compound & symmetry & system & theory & distance from the Cr atom to its nearest neighbour, P (charge +1) [Å] & displacement of the Cr atom from the lattice site (charge +1) [Å] & distance from the Cr atom to its nearest neighbour, P (charge 0) [Å] & displacement of the Cr atom from the lattice site (charge 0) [Å] & distance from the Cr atom to its nearest neighbour, P (charge -1) [Å] & displacement of the Cr atom from the lattice site (charge -1) [Å] \\
\hline
Ga3AlP4 & P-43m & Cr on Al's site, an ordered alloy & DD-RSH-CAM & 2.35 & 0.02 & 2.38 & 0.14 & 2.43 & 0.00 \\